Calculated properties

scheelite-type MoBaO₄ by BLYP => highest phonon at Γ with LO-TO splitting 863 cm⁻¹
BiTeI in P3m1, trigonal by r2SCAN+D3 => highest phonon at Γ with LO-TO splitting 155 cm⁻¹
bismuthinite (Bi₂S₃) by r2SCANh => highest phonon at Γ with LO-TO splitting 314 cm⁻¹
magnetite (Fe₃O₄) by LDA (remark: the same as without the splitting, since it is a metal in LDA) => highest phonon at Γ with LO-TO splitting 641 cm⁻¹
CsCl-type CsBr by revPBE => highest phonon at Γ with LO-TO splitting 90.9 cm⁻¹, LO phonon at Γ 90.9 cm⁻¹; vs experiment: zone-centre LO phonon 112 cm⁻¹ (infrared reflectivity oscillator fit)
delafossite FeCuO₂ by vdW-DF-cx (remark: the same as without the splitting, since it is a metal in vdW-DF-cx) => highest phonon at Γ with LO-TO splitting 680 cm⁻¹
rock-salt CaS in Fm3̄m, cubic by r2SCAN => highest phonon at Γ with LO-TO splitting 350 cm⁻¹, LO phonon at Γ 350 cm⁻¹; vs experiment: zone-centre LO phonon 342 cm⁻¹
Ca12Al14O33 in I-4 by revPBE+D3 => highest phonon at Γ with LO-TO splitting 911 cm⁻¹
rock-salt EuSe in Fm-3m by r2SCAN (remark: the same as without the splitting, since it is a metal in r²SCAN) => highest phonon at Γ with LO-TO splitting 134 cm⁻¹; vs experiment: zone-centre LO phonon 189 cm⁻¹ (cubic, 2 K, IR measurement)
AlB2-type MgB₂ by r2SCAN+rVV10 (remark: the same as without the splitting, since it is a metal in r²SCAN+rVV10) => highest phonon at Γ with LO-TO splitting 708 cm⁻¹
V₂Ba₃O₈ in R3̄m, rhombohedral by HSE06+D3 => highest phonon at Γ with LO-TO splitting 973 cm⁻¹
ZnTe in F-43m by RPBE => highest phonon at Γ with LO-TO splitting 187 cm⁻¹, LO phonon at Γ 187 cm⁻¹; vs experiment: zone-centre LO phonon 26 meV
tetragonal Na₃SbS₄ by r2SCAN+D3 => highest phonon at Γ with LO-TO splitting 406 cm⁻¹
NiWO4 in P2/c by HSE06+D3 (remark: D3 may have made this false) => highest phonon at Γ with LO-TO splitting 934 cm⁻¹
Sc3CrO6 in R-3 by PBE+U => highest phonon at Γ with LO-TO splitting 701 cm⁻¹
perovskite TiYO₃ by r2SCAN+U (remark: with HSE06's ε∞) => highest phonon at Γ with LO-TO splitting 698 cm⁻¹
wurtzite AlN in P63mc by PBE0 => highest phonon at Γ with LO-TO splitting 932 cm⁻¹; vs experiment: zone-centre LO phonon 912 cm⁻¹ (hexagonal, single crystal, E1, infrared spectroscopy)
alpha-MoO₃ by HSE06+D3 (remark: D3 may have made this false) => highest phonon at Γ with LO-TO splitting 1110 cm⁻¹
KCl by HSE06 => highest phonon at Γ with LO-TO splitting 203 cm⁻¹, LO phonon at Γ 203 cm⁻¹; vs experiment: zone-centre LO phonon 214 cm⁻¹ (infrared reflectivity oscillator fit)
olivine-type NiLiPO₄ by r2SCAN+D3 (remark: with HSE06's ε∞) => highest phonon at Γ with LO-TO splitting 1185 cm⁻¹
SiP₂O₇ in Pa3̄, cubic by BLYP => highest phonon at Γ with LO-TO splitting 1288 cm⁻¹
anosovite-type Ta₃N₅ by HSE06+D3 => highest phonon at Γ with LO-TO splitting 1005 cm⁻¹
wulfenite (MoPbO₄) in I4₁/a, tetragonal by PBEsol, harmonic, on the crystal relaxed again in that => highest phonon at Γ with LO-TO splitting 877 cm⁻¹
KNb3O8 in Cmcm by PBEsol => highest phonon at Γ with LO-TO splitting 982 cm⁻¹
hexagonal CuS by revPBE (remark: the same as without the splitting, since it is a metal in revPBE) => highest phonon at Γ with LO-TO splitting 421 cm⁻¹
3R-InCuO₂ by PBE0 => highest phonon at Γ with LO-TO splitting 724 cm⁻¹
Pb₂KCl₅ in P2₁/c, monoclinic by r2SCAN+D4 (remark: it relaxed far from the starting structure) => highest phonon at Γ with LO-TO splitting 229 cm⁻¹
spinel Mn₂ZnO₄ by r2SCAN+rVV10 (remark: with HSE06's ε∞) => highest phonon at Γ with LO-TO splitting 741 cm⁻¹
hcp Zn in P6₃/mmc, hexagonal by BLYP (remark: it relaxed far from the starting structure; the same as without the splitting, since it has no polar mode) => highest phonon at Γ with LO-TO splitting 69.0 cm⁻¹
perovskite MnTbO₃ by HSE06 => highest phonon at Γ with LO-TO splitting 731 cm⁻¹
EuF₂ in Fm3̄m, cubic by vdW-DF2 (remark: the same as without the splitting, since it is a metal in vdW-DF2) => highest phonon at Γ with LO-TO splitting 268 cm⁻¹; vs experiment: zone-centre LO phonon 347 cm⁻¹ (fluorite, 298 K)
TaKO₃ in Pm3̄m, cubic by LDA => highest phonon at Γ with LO-TO splitting 816 cm⁻¹